Computed values

When the reaction H* + H* → H2(g) (recombinative desorption) at neighbouring atoms of two dimers in one row (Si-H and Si-H) on Si(001)-2x1:H containing one surface P atom, placed at the closest like site that is not a bonded neighbour of the reaction site (no H on P, 2.36 nm² surface cell) is calculated with transition-state theory on rev-vdW-DF2//r2SCAN+rVV10 (remark: r2SCAN+rVV10 missed its lab check on barriers), the log10 of the rate constant of crossing the barrier in s⁻¹ (400 °C) is -1.3, the log10 of the rate constant of crossing the barrier in s⁻¹ (600 °C) is 2.2, the log10 of the rate constant of crossing the barrier in s⁻¹ (800 °C) is 4.4 and the log10 of the rate constant of crossing the barrier in s⁻¹ (1000 °C) is 6.0.
When the etch step (*O)3SiCl + HF(g) + H2O(g) → (*O)2SiClF + *OH + H2O(g) (HF breaking the Si-O back bond, with H2O as the proton's relay) on α-cristobalite SiO₂(101) surface with 4.9 single silanols/nm² (lateral cell size: 1.63 nm²) is calculated with transition-state theory on HSE06-D3(BJ)//r2SCAN+rVV10 with a ωB97M-V cluster correction (remark: r2SCAN+rVV10 missed its lab check on barriers; a higher saddle may lie on the way; a lower path may exist), the log10 of the rate constant of crossing the barrier in s⁻¹ (from the adsorbed state, 25 °C) is -15.4, the log10 of the rate constant of crossing the barrier in s⁻¹ (from the adsorbed state, 250 °C) is -3.8 and the log10 of the rate constant of crossing the barrier in s⁻¹ (from the adsorbed state, 600 °C) is 2.4.
When the reaction SiH2CH3* → SiH(CH3)* + H* (decomposition of an adsorbed fragment; the group's H moves to a surface Si atom that is three or more bonds from its site, and its Si atom bonds to a surface Ge atom that is two bonds from its site) at the two atoms of one dimer (Si-SiH2CH3 and Si-H) on otherwise adsorbate-free Si₀.₅Ge₀.₅(001) 2×1 surface, epitaxially strained to Si (−2.0%) (2.36 nm² simulation cell) is calculated with transition-state theory on HSE06-D3(BJ)//r2SCAN+rVV10 (remark: r2SCAN+rVV10 missed its lab check on barriers; a spin crossing wasn't calculated; a state with two lone dangling bonds may have a lower, spin-polarized form; a structure isn't fully relaxed; one random arrangement of the alloy), the log10 of the rate constant of crossing the barrier in s⁻¹ (from the start of the path, 400 °C) is 5.2, the log10 of the rate constant of crossing the barrier in s⁻¹ (from the start of the path, 600 °C) is 7.0, the log10 of the rate constant of crossing the barrier in s⁻¹ (from the start of the path, 800 °C) is 8.1 and the log10 of the rate constant of crossing the barrier in s⁻¹ (from the start of the path, 1000 °C) is 8.9.
When the etch step (*N)SiF3 + HF(g) + H2O(g) → *NH + H2O(g) + SiF4(g) (HF breaking the last Si-N back bond, with H2O as the proton's relay; once the site has reacted with 2 HF; the site also has a dative bond to *NH2) on Si₃N₄ (amorphous, surface NH₂: 4.3 nm⁻², surface NH: 4.3 nm⁻²) (initial coordination shell of Si: three F at 1.61, 1.61 and 1.63 Å, two N at 1.72 and 2.15 Å, rupture of the 1.72 Å bond, supercell area 1.16 nm²) is calculated with transition-state theory on HSE06-D3(BJ)//r2SCAN+rVV10 with a ωB97M-V cluster correction (remark: r2SCAN+rVV10 missed its lab check on barriers; a higher saddle may lie on the way; its edge-sharing tetrahedra may be unusually reactive; one patch of a glass that a learned potential made; one site of one small amorphous model; the surface is metastable, as it has a lower form), the log10 of the rate constant of crossing the barrier in s⁻¹ (from the adsorbed state, 25 °C) is -12.2, the log10 of the rate constant of crossing the barrier in s⁻¹ (from the adsorbed state, 250 °C) is -2.0 and the log10 of the rate constant of crossing the barrier in s⁻¹ (from the adsorbed state, 600 °C) is 3.4.
We ran transition-state theory on rev-vdW-DF2//r2SCAN+rVV10 on the reaction SiH2Cl2(g) → SiH2Cl* + Cl* (dissociative adsorption; the two halves go to the two atoms of one dimer) at whichever two nearby dimer atoms give the lowest path (bare Si and bare Si) on biaxially strained (−1.5%) clean Si(001)-(2×1) (2.29 nm² simulation cell) (remark: r2SCAN+rVV10 missed its lab check on barriers) and found that its log10 of the rate constant of crossing the barrier in s⁻¹ (from the adsorbed state, 800 °C) is 11.4 and its log10 of the rate constant of crossing the barrier in s⁻¹ (from the adsorbed state, 1000 °C) is 11.5.
When the reaction H* + H* → H2(g) (recombinative desorption) at two bonded surface atoms (Ge-H and Ge-H) on Ge(110) surface covered with adsorbed hydrogen (1.36 nm² simulation cell) is calculated with transition-state theory on HSE06-D3(BJ)//r2SCAN+rVV10 (remark: r2SCAN+rVV10 missed its lab check on barriers), the log10 of the rate constant of crossing the barrier in s⁻¹ (300 °C) is -7.7, the log10 of the rate constant of crossing the barrier in s⁻¹ (400 °C) is -4.5 and the log10 of the rate constant of crossing the barrier in s⁻¹ (500 °C) is -2.1.
We ran transition-state theory on HSE06-D3(BJ)//r2SCAN+rVV10 on the reaction O-H* + SiH2(NEt2)2 → O-SiH2(NEt2)* + HNEt2 (first ligand exchange) on hydroxylated monoclinic ZrO2(-111), with 4.5 bridging OH per nm² (1.33 nm² cell) (remark: r2SCAN+rVV10 missed its lab check on barriers; a higher saddle may lie on the way; the products lie above the transition state) and found that its log10 of the rate constant of crossing the barrier in s⁻¹ (from the adsorbed state, 100 °C) is 7.9, its log10 of the rate constant of crossing the barrier in s⁻¹ (from the adsorbed state, 200 °C) is 8.9, its log10 of the rate constant of crossing the barrier in s⁻¹ (from the adsorbed state, 300 °C) is 9.6 and its log10 of the rate constant of crossing the barrier in s⁻¹ (from the adsorbed state, 400 °C) is 10.1.
When the ligand transfer O* + BBr3 → O-BBr2* + Br*, which hands Br to a top Al atom (originally bonded to 3 O) on clean α-Al₂O₃(0001) (in-plane supercell area: 1.37 nm2) is calculated with transition-state theory on ωB97M-V//r2SCAN+rVV10 (remark: not checked against measurements), the log10 of the rate constant of crossing the barrier in s⁻¹ (from the adsorbed state, 150 °C) is 11.8, the log10 of the rate constant of crossing the barrier in s⁻¹ (from the adsorbed state, 250 °C) is 12.0 and the log10 of the rate constant of crossing the barrier in s⁻¹ (from the adsorbed state, 350 °C) is 12.2.
When the ligand transfer O* + SiF4 → O-SiF3* + F*, which hands F to a top Ga atom (originally bonded to 3 O) on β-Ga₂O₃ (010), clean surface (in-plane supercell area: 1.37 nm2) is calculated with transition-state theory on r2SCAN+rVV10 (remark: not checked against measurements; a higher saddle may lie on the way; the saddle covers only a later part of the step; the surface is metastable, as it has a lower form), the log10 of the rate constant of crossing the barrier in s⁻¹ (from the adsorbed state, 150 °C) is 11.0, the log10 of the rate constant of crossing the barrier in s⁻¹ (from the adsorbed state, 250 °C) is 11.3 and the log10 of the rate constant of crossing the barrier in s⁻¹ (from the adsorbed state, 350 °C) is 11.6.
When the etch step *CoCl + *Cl → CoCl2(g) (the Co is an adatom, and takes Cl from the terrace) on Co(0001) with 7.1 Cl per nm² on its terrace (0.84 nm² cell) is calculated with transition-state theory on r2SCAN+rVV10 (remark: not checked against measurements; the products lie above the transition state), the log10 of the rate constant of crossing the barrier in s⁻¹ (25 °C) is 11.4, the log10 of the rate constant of crossing the barrier in s⁻¹ (250 °C) is 11.8 and the log10 of the rate constant of crossing the barrier in s⁻¹ (600 °C) is 12.0.
When the reaction O-H* + Ru(EtCp)2 → O-Ru(EtCp)* + EtCpH (first ligand exchange) on hydroxylated monoclinic HfO₂(1̄11) with 2.3 terminal and 2.3 bridging OH/nm² (1.31 nm² simulation cell) is calculated with transition-state theory on r2SCAN+rVV10 (remark: this method missed its lab check on barriers; the products lie above the transition state; the reference surface relaxed to a lower form), the log10 of the rate constant of crossing the barrier in s⁻¹ (from the adsorbed state, 100 °C) is -13.3, the log10 of the rate constant of crossing the barrier in s⁻¹ (from the adsorbed state, 200 °C) is -7.8, the log10 of the rate constant of crossing the barrier in s⁻¹ (from the adsorbed state, 300 °C) is -4.2 and the log10 of the rate constant of crossing the barrier in s⁻¹ (from the adsorbed state, 400 °C) is -1.7.
We ran transition-state theory on RPBE//r2SCAN+rVV10 on the reaction HfCl4 → HfCl3* + Cl* (dissociative adsorption) on bare Ru(0001) (1.01 nm² cell) (remark: r2SCAN+rVV10 missed its lab check on barriers) and found that its log10 of the rate constant of crossing the barrier in s⁻¹ (from the adsorbed state, 100 °C) is 11.0, its log10 of the rate constant of crossing the barrier in s⁻¹ (from the adsorbed state, 200 °C) is 11.3, its log10 of the rate constant of crossing the barrier in s⁻¹ (from the adsorbed state, 300 °C) is 11.6 and its log10 of the rate constant of crossing the barrier in s⁻¹ (from the adsorbed state, 400 °C) is 11.7.
When the etch step (*NH)2(*O)SiF + HF(g) + H2O(g) → (*NH)(*O)SiF2 + *NH2 + H2O(g) (HF breaking the Si-N back bond, with H2O as the proton's relay) on amorphous Si₂N₂O surface with 1.7 NH₂/nm², 3.4 OH/nm² and 3.4 NH/nm² (starting coordination of the Si site: 1 F at 1.59 Å + 1 O at 1.64 Å + 2 N at 1.69, 1.71 Å, scissile bond 1.71 Å, A_cell = 1.18 nm²) is calculated with transition-state theory on rev-vdW-DF2//r2SCAN+rVV10 (remark: r2SCAN+rVV10 missed its lab check on barriers; its edge-sharing tetrahedra may be unusually reactive; one patch of a glass that a learned potential made; one site of one small amorphous model; the surface is metastable, as it has a lower form), the log10 of the rate constant of crossing the barrier in s⁻¹ (from the adsorbed state, 25 °C) is -0.6, the log10 of the rate constant of crossing the barrier in s⁻¹ (from the adsorbed state, 250 °C) is 4.5 and the log10 of the rate constant of crossing the barrier in s⁻¹ (from the adsorbed state, 600 °C) is 7.1.
We ran transition-state theory on r2SCAN+rVV10 on the reaction N-H* + MgCp2 → N-Mg(C5H5)* + CpH (first ligand exchange) on AlN(101̄0) fully covered by NH₂ on the top Al sites and H on the top N sites, one per site (0.93 nm² simulation cell) (remark: this method missed its lab check on barriers; a higher saddle may lie on the way; the products lie above the transition state) and found that its log10 of the rate constant of crossing the barrier in s⁻¹ (from the adsorbed state, 100 °C) is 0.7, its log10 of the rate constant of crossing the barrier in s⁻¹ (from the adsorbed state, 200 °C) is 3.3, its log10 of the rate constant of crossing the barrier in s⁻¹ (from the adsorbed state, 300 °C) is 5.0 and its log10 of the rate constant of crossing the barrier in s⁻¹ (from the adsorbed state, 400 °C) is 6.2.
We ran transition-state theory on rev-vdW-DF2//r2SCAN+rVV10 on the reaction SiH3CH3(g) → SiH2CH3* + H* (dissociative adsorption; SiH2CH3 goes to the Ge atom and H to the Si atom) at the two atoms of one dimer (bare Si and bare Ge) on clean Si₀.₇₅Ge₀.₂₅(001)-(2×1), coherently strained to the Si lattice constant (−1.0%) (2.36 nm² simulation cell) (remark: r2SCAN+rVV10 missed its lab check on barriers; one random arrangement of the alloy) and found that its log10 of the rate constant of crossing the barrier in s⁻¹ (from the adsorbed state, 800 °C) is 10.0 and its log10 of the rate constant of crossing the barrier in s⁻¹ (from the adsorbed state, 1000 °C) is 10.4.
When the reaction C (second layer) + Si (top layer) → C (top layer) + Si (second layer) (direct exchange between the top two layers; the two bonded atoms swap places directly, with no adatom or vacancy to help) on strained Si(001)-2x1:Cl (−1.5% in-plane, negative for compression) (2.29 nm² simulation cell) is calculated with transition-state theory on rev-vdW-DF2//r2SCAN+rVV10 (remark: not checked against measurements), the log10 of the rate constant of crossing the barrier in s⁻¹ (400 °C) is -10.6, the log10 of the rate constant of crossing the barrier in s⁻¹ (600 °C) is -5.1, the log10 of the rate constant of crossing the barrier in s⁻¹ (800 °C) is -1.6 and the log10 of the rate constant of crossing the barrier in s⁻¹ (1000 °C) is 0.8.